Computed values

When ruthenium at the Σ9 (114)[1-10] symmetric tilt grain boundary in bcc molybdenum (solute coverage of one atom per 0.84 nm²) is calculated with DFT (r2SCAN) (remark: not checked against measurements), the energy change on moving the solute from a substitutional site in bulk Mo to its most stable site on either fracture surface is -1.00 eV.